Q: What does HSE06 give for tetragonal intermetallic Co3Ga2Al (P4/mmm)?
A: The density of states within about 0.2 eV of the Fermi level is 0.249 states/eV per atom, the shear modulus (Hill average) is 121.5 GPa, the Young's modulus (Hill average) is 304.4 GPa, the elastic constant C11 is 341.2 GPa, the elastic constant C12 is 137.1 GPa and the elastic constant C13 is 137.2 GPa.

Task: estimate the HSEsol result for Nb2RuMo4 (R3m).
Answer: density of states within about 0.2 eV of the Fermi level 0.472 states/eV per atom

Task: estimate the r2SCAN result for Y3ZnCu2 (P4/mmm).
Answer: density of states within about 0.2 eV of the Fermi level 0.628 states/eV per atom, Drude plasma energy (mean over directions) 4.293 eV, Drude plasma energy (in the basal plane) 4.418 eV, Drude plasma energy (along c) 4.033 eV, resistivity times mean free path, ρλ (mean over directions) 13.77 10⁻¹⁶ Ω m² and resistivity times mean free path, ρλ (in the basal plane) 12.87 10⁻¹⁶ Ω m²

Task: estimate the LDA result for cubic intermetallic TiIrRhGa (F-43m).
Answer: density of states within about 0.2 eV of the Fermi level 0.974 states/eV per atom and mean Fermi velocity 2.385 10⁵ m/s

Task: estimate the HSE06 result for NbPt3 (Pm-3m).
Answer: density of states within about 0.2 eV of the Fermi level 1.078 states/eV per atom and mean Fermi velocity 3.127 10⁵ m/s

Q: What does WC give for A15 trimolybdenum silicide?
A: The density of states within about 0.2 eV of the Fermi level is 0.496 states/eV per atom.

Task: estimate the LAK result for hexagonal intermetallic Mg4IrAuSn2 (P-6m2).
Answer: density of states within about 0.2 eV of the Fermi level 0.213 states/eV per atom

Task: estimate the optB88-vdW result for trigonal NbHfSi2C4 (P3m1) (-2.25% biaxial (0001) strain at constant perpendicular cell length).
Answer: density of states within about 0.2 eV of the Fermi level 0.380 states/eV per atom, energy relative to the unstrained cell 17.02 meV/atom and mean in-plane stress, positive in tension -9.901 GPa

Q: What does vdW-DF-C09 give for tetragonal MoFe3Si2 (molybdenum iron silicide) (P4/mmm) (+1.6% [001] uniaxial strain, lateral dimensions fixed)?
A: The density of states within about 0.2 eV of the Fermi level is 0.628 states/eV per atom, the energy relative to the unstrained cell is 4.071 meV/atom and the uniaxial stress, positive in tension is 6.748 GPa.

Q: What does r2SCAN give for CuAsS (Pmn21) (on the lattice of NiAsS)?
A: The density of states within about 0.2 eV of the Fermi level is 0.363 states/eV per atom, the Drude plasma energy (mean over directions) is 4.105 eV and the resistivity times mean free path, ρλ (mean over directions) is 16.85 10⁻¹⁶ Ω m².

Task: estimate the LDA result for Mg2ZrLi (P4/mmm) (on the lattice of Mg2ZrCu).
Answer: density of states within about 0.2 eV of the Fermi level 0.684 states/eV per atom and mean Fermi velocity 4.655 10⁵ m/s

Q: What does LDA give for trigonal Al3InN2P2 (P3m1)?
A: The density of states within about 0.2 eV of the Fermi level is 0.097 states/eV per atom.

Task: estimate the HSEsol result for NbRuRhCu (Pmmm).
Answer: density of states within about 0.2 eV of the Fermi level 0.652 states/eV per atom and mean Fermi velocity 3.823 10⁵ m/s

Task: estimate the optPBE-vdW result for orthorhombic Ti2VMoN2 (titanium vanadium molybdenum nitride) (Imm2) (-1% [001] uniaxial strain).
Answer: density of states within about 0.2 eV of the Fermi level 0.774 states/eV per atom, energy relative to the unstrained cell 0.675 meV/atom and uniaxial stress, positive in tension -1.813 GPa

Q: What does r2SCAN+D3(BJ) give for trigonal TiTaSnSe6 (titanium tantalum tin selenide) (P3m1)?
A: The density of states within about 0.2 eV of the Fermi level is 0.328 states/eV per atom.

Task: estimate the r2SCAN+rVV10 result for orthorhombic intermetallic Rh2Ni2Mg3In (Fmmm) (-1.5% (100) biaxial strain).
Answer: density of states within about 0.2 eV of the Fermi level 0.230 states/eV per atom, energy relative to the unstrained cell 3.967 meV/atom and mean in-plane stress, positive in tension -2.902 GPa